- PbGa2O4 (Ama2): hybrid DFT (HSE06) computed Eg (direct) 4.86 eV, density ρ 6.34 g/cc, E_hull (compound itself excluded from the hull) -18 meV atom⁻¹
- Rb3LuF6 (P21/c): r2SCAN, of the electrons alone, at long wavelengths n 1.418, refractive index anisotropy (Δn) 0.005
- Ta5Ge3 (I4/mcm): DFT (r2SCAN) current spin polarization (I_maj − I_min)/(I_maj + I_min) 0.0 %, minimum plasma frequency over all directions 3.85 eV, plasma frequency maximized over polarization directions 4.08 eV, resistivity–MFP product 16.7 10⁻¹⁶ Ω m², product of bulk resistivity and mean free path along the most favourable axis 16.2 10⁻¹⁶ Ω m², resistivity scaling figure of merit ρ0 × λ (worst axis) 17.8 10⁻¹⁶ Ω m²
- Li3BiBr6 (R3): DFT (r2SCAN) maximum thickness-mode coupling k_t² for longitudinal bulk acoustic waves 0.3 %, maximum longitudinal piezoelectric strain coefficient 3.5 pC/N, highest longitudinal piezoelectric stress constant 0.14 C/m², largest g33 over all crystal orientations 28.2 mV m/N, hydrostatic piezoelectric strain constant 9.2 pC/N, maximum shear-mode piezoelectric charge coefficient 8.3 pC/N
- ScTaTcIr (Pmma): DFT (r2SCAN) E_form -0.8 eV atom⁻¹
- La4Pt3 (R-3c), spin polarization neglected: DFT (r2SCAN) average volume per atom 28 Å³/atom
- Na2ThTi3O9 (P21/c): DFT (r2SCAN) computed Eg (direct) 2.80 eV
- Ba2BiSbF2 (P-4m2): r2SCAN+rVV10 computed band gap Eg 0.0 eV
- HfOS (P213): r2SCAN+rVV10 effective mass of electrons 1.23 m_0
- BaLa3O2 (R-3m): DFT (r2SCAN) average volume per atom 26 Å³/atom
- Ca4In3Si (Im-3m): DFT (r2SCAN) planar-surface αs 32 %, plasmonic FOM (−Re ε/Im ε) at 532 nm 0.63, reflectance (532 nm) 57 %, daylight transmittance at a film thickness of 10 nm 39 %, polarization contrast in reflectance at 532 nm 0 points
- Hg3(BO3)F (R3m): r2SCAN+rVV10 density ρ 10.39 g/cc, E_coh 3.50 eV atom⁻¹
- Rb3AgO (Pm-3m): r2SCAN, of the electrons alone n 2.329, refractive index anisotropy (Δn) 0.000
- Zn(NO3)2 (Pa-3): r2SCAN+rVV10 pressure coefficient of the mean refractive index 7.40 10⁻³ per GPa, max. stress optical coefficient (SOC) 53.2 per TPa, maximum acousto-optical figure of merit n⁶p²/(ρv³) for longitudinal sound waves 5.69 10⁻¹⁵ s³/kg, max. Brillouin FOM (n⁷p²/ρv) 180.9 10⁻⁹ m² s/kg
- KInF3 (P-1): DFT (r2SCAN) density ρ 3.66 g/cc, E_hull (compound itself excluded from the hull) 68 meV atom⁻¹, E_coh 3.88 eV atom⁻¹
- CsKZrF6 (F-43m): DD-r2SCANH with spin-orbit coupling DD-r²SCANH direct–fundamental gap difference Eg,dir − Eg 0.00 eV
- Sr2TaO4 (I4/mmm): r2SCAN+rVV10 E_form -3.1 eV atom⁻¹
- β-InSe (P63/mmc): r2SCAN+rVV10 E_form -0.7 eV atom⁻¹; vs lab value: InSe (phase not stated): formation enthalpy = -28 kcal/mol, or -0.607 eV/atom (298 K)
- NaSrSb (P-62m): r2SCAN with spin-orbit coupling spin splitting at the top of the valence band with the r2SCAN meta-GGA 0.000 meV, Rashba parameter at the VBM (r2SCAN) 0.00 eV Å, spin splitting at the bottom of the conduction band with the r2SCAN meta-GGA 0.000 meV, r2SCAN Rashba coefficient αR at the CBM 0.00 eV Å, valley splitting energy at the top of the valence band with the r2SCAN meta-GGA 0.000 meV
- CsMnP (P4/nmm): r2SCAN+rVV10 magnetic moment per atom 0.0 μ_B/atom
- CsZnAs (P63/mmc): DFT (r2SCAN) ε_inf 8.40
- zinc blende GeC (F-43m): DFT (r2SCAN) density ρ 5.90 g/cc, E_coh 5.38 eV atom⁻¹
- Dy2Tl5In (P4/mmm), species: PbTe: DFT (r2SCAN) energy given off on taking up solid PbTe 1.42 eV per formula unit of PbTe, gravimetric PbTe uptake in the first step 19.1 %
- MnIrAl2 (I4/mmm): DFT (r2SCAN) magnetic moment per atom 0.0 μ_B/atom